DFT results

With r²SCAN, we obtain for cubic VMoIrSi (F-43m, no. 216) a mean Bader basin volume V<sub>Bader</sub> of V of 8.9 Å3, a mean Bader basin volume V<sub>Bader</sub> of Mo of 14.6 Å3, a mean Bader basin volume V<sub>Bader</sub> of Ir of 18.9 Å3 and a mean Bader basin volume V<sub>Bader</sub> of Si of 11.5 Å3.
With r²SCAN, we obtain for BaPd (Cmcm) a mean Bader basin volume V<sub>Bader</sub> of Ba of 29.4 Å3 and a mean Bader basin volume V<sub>Bader</sub> of Pd of 31.9 Å3.
With r²SCAN, we obtain for tetragonal Pd<sub>4</sub>PtIn<sub>5</sub> (P4/mmm, no. 123) a mean Bader basin volume V<sub>Bader</sub> of Pd of 18.5 Å3, a mean Bader basin volume V<sub>Bader</sub> of Pt of 20.9 Å3 and a mean Bader basin volume V<sub>Bader</sub> of In of 16.0 Å3.
Calculations on rhombohedral Ag<sub>6</sub>NbCl<sub>12</sub> (R-3, no. 148) with r2SCAN+rVV10 yield a mean Bader basin volume V<sub>Bader</sub> of Ag of 19.3 Å3, a mean Bader basin volume V<sub>Bader</sub> of Nb of 11.0 Å3 and a mean Bader basin volume V<sub>Bader</sub> of Cl of 26.4 Å3.
Calculations on hexagonal TiCo<sub>6</sub>Si<sub>6</sub> (P6/mmm, no. 191) with r²SCAN yield a mean Bader basin volume V<sub>Bader</sub> of Ti of 9.7 Å3, a mean Bader basin volume V<sub>Bader</sub> of Co of 11.1 Å3 and a mean Bader basin volume V<sub>Bader</sub> of Si of 12.0 Å3.
With r2SCAN+rVV10, we obtain for monoclinic RbKAsH (Cm, no. 8) a mean Bader basin volume V<sub>Bader</sub> of Rb of 33.0 Å3, a mean Bader basin volume V<sub>Bader</sub> of K of 26.2 Å3, a mean Bader basin volume V<sub>Bader</sub> of As of 53.6 Å3 and a mean Bader basin volume V<sub>Bader</sub> of H of 12.1 Å3.
Calculations on monoclinic Pd<sub>3</sub>S<sub>2</sub> (C2/c, no. 15) with r²SCAN yield a mean Bader basin volume V<sub>Bader</sub> of Pd of 16.6 Å3 and a mean Bader basin volume V<sub>Bader</sub> of S of 16.8 Å3.
With r²SCAN, we obtain for tetragonal ScNi<sub>2</sub>B<sub>2</sub>C (I4/mmm, no. 139) a mean Bader basin volume V<sub>Bader</sub> of Sc of 9.9 Å3, a mean Bader basin volume V<sub>Bader</sub> of Ni of 11.5 Å3, a mean Bader basin volume V<sub>Bader</sub> of B of 6.3 Å3 and a mean Bader basin volume V<sub>Bader</sub> of C of 14.4 Å3.
Calculations on trigonal HfZr<sub>3</sub>C<sub>2</sub>Se<sub>2</sub> (P3m1, no. 156) with r²SCAN yield a mean Bader basin volume V<sub>Bader</sub> of Hf of 12.7 Å3, a mean Bader basin volume V<sub>Bader</sub> of Zr of 13.1 Å3, a mean Bader basin volume V<sub>Bader</sub> of C of 15.3 Å3 and a mean Bader basin volume V<sub>Bader</sub> of Se of 24.0 Å3.
With r²SCAN, we obtain for K3TlP2O7 (C2221) a mean Bader basin volume V<sub>Bader</sub> of K of 19.8 Å3, a mean Bader basin volume V<sub>Bader</sub> of Tl of 29.8 Å3, a mean Bader basin volume V<sub>Bader</sub> of P of 3.0 Å3 and a mean Bader basin volume V<sub>Bader</sub> of O of 17.3 Å3.
Calculations on monoclinic CoAu<sub>2</sub>Sn<sub>4</sub> (C2/m, no. 12) with r²SCAN yield a mean Bader basin volume V<sub>Bader</sub> of Co of 13.9 Å3, a mean Bader basin volume V<sub>Bader</sub> of Au of 24.8 Å3 and a mean Bader basin volume V<sub>Bader</sub> of Sn of 22.2 Å3.
Calculations on hexagonal Sc<sub>6</sub>IrSn<sub>2</sub> (P-62m, no. 189) with r²SCAN yield a mean Bader basin volume V<sub>Bader</sub> of Sc of 13.5 Å3, a mean Bader basin volume V<sub>Bader</sub> of Ir of 40.7 Å3 and a mean Bader basin volume V<sub>Bader</sub> of Sn of 40.8 Å3.
Calculations on CaGa6Al2 (Immm) with r²SCAN yield a mean Bader basin volume V<sub>Bader</sub> of Ca of 14.9 Å3, a mean Bader basin volume V<sub>Bader</sub> of Ga of 22.2 Å3 and a mean Bader basin volume V<sub>Bader</sub> of Al of 13.6 Å3.
Calculations on orthorhombic Y<sub>4</sub>PdTe (Pnma, no. 62) with r²SCAN yield a mean Bader basin volume V<sub>Bader</sub> of Y of 21.3 Å3, a mean Bader basin volume V<sub>Bader</sub> of Pd of 37.0 Å3 and a mean Bader basin volume V<sub>Bader</sub> of Te of 40.4 Å3.
Calculations on monoclinic K<sub>3</sub>BiSc<sub>2</sub>Se<sub>6</sub> (C2/m, no. 12) with r2SCAN+rVV10 yield a mean Bader basin volume V<sub>Bader</sub> of K of 21.1 Å3, a mean Bader basin volume V<sub>Bader</sub> of Bi of 23.1 Å3, a mean Bader basin volume V<sub>Bader</sub> of Sc of 11.1 Å3 and a mean Bader basin volume V<sub>Bader</sub> of Se of 36.2 Å3.
Calculations on orthorhombic Nb<sub>5</sub>Ru<sub>6</sub>Zn (Cmmm, no. 65) with r²SCAN yield a mean Bader basin volume V<sub>Bader</sub> of Nb of 13.0 Å3, a mean Bader basin volume V<sub>Bader</sub> of Ru of 17.9 Å3 and a mean Bader basin volume V<sub>Bader</sub> of Zn of 11.5 Å3.